Simulation summary

Task: estimate the PBE0-D3(BJ)/SMD//B3LYP-D4 result for Ga-P bond breaking by acid hydrolysis (H3O⁺, aqueous) in the Ga(OH)2(H2O)-PH2 cluster model of GaP (1 further explicit water, etchant at 1 mol/L, hydrolysis) (remark: this method missed its lab check; in ωB97M-V/SMD it lies below a neighboring minimum, so is no barrier from that side; includes the metal's uptake of water; the metal may hold too few waters; with so few waters the separated reactants lie too high, so the etchant seems too reactive).
Answer: Gibbs energy at 25 °C of the second transition state, where the gallium–phosphorus bond breaks, referenced to infinitely separated reactants 0.9 kJ/mol

Task: estimate the HSE06 on r²SCAN geometries result for an O atom (neighbours Ga at 1.84 Å (which has 4 O), Ga at 1.84 Å (3 O), Ga at 2.03 Å (5 O); 3.23 Å from the defect) at an O vacancy holding one H (charge 0; as H on metal; the missing O was bonded to 2 Ga and 1 Zn; nearest metals Ga at 1.6 Å, Ga at 1.9 Å, Zn at 2.2 Å, Ga at 3.2 Å and Ga at 3.3 Å) in amorphous In-Ga-Zn-O (In:Ga:Zn = 1:3:2) (remark: not checked against measurements; a learned potential made the glass; this form is never the stable one in HSE06).
Answer: ¹⁷O isotropic hyperfine coupling constant -52.0 MHz, ¹⁷O HFC tensor principal value of least magnitude -42.7 MHz, principal value of A(¹⁷O) with the second-largest magnitude -43.0 MHz and principal ¹⁷O hyperfine coupling constant of largest magnitude -70.4 MHz

Q: What does DFT-r2SCAN give for N_{i} in monoclinic hafnium(IV) oxide (net spin 1 μB at charge 0 and 0 μB at charge -1) (remark: such values missed their lab check)?
A: The ΔE_rel at q = 0, initial geometry q = -1 is 1.37 eV, the S_HR in charge state 0, from the geometry of charge state -1 is 48, the effective phonon energy at charge 0, 0/-1 configuration coordinate is 25 meV, the ΔE_rel at q = -1, initial geometry q = 0 is 1.66 eV, the S_HR in charge state -1, from the geometry of charge state 0 is 42 and the effective phonon energy at charge -1, 0/-1 configuration coordinate is 36 meV.

Task: estimate the RPBE//r²SCAN+rVV10 result for the reaction O-H* + ZnMe2 → O-ZnMe* + CH4 (first ligand exchange) on hydroxylated wurtzite ZnO(0001), with 5.6 bridging OH per nm² (1.08 nm² cell) (remark: r2SCAN+rVV10 missed its lab check on barriers; a higher saddle may lie on the way; the polar slab has an unscreened field; the saddle covers only a later part of the step).
Answer: activation barrier relative to the start of the reaction pathway 0.55 eV, transition state energy with respect to the isolated reactants 0.30 eV and reverse reaction barrier relative to the adsorbed product state 1.11 eV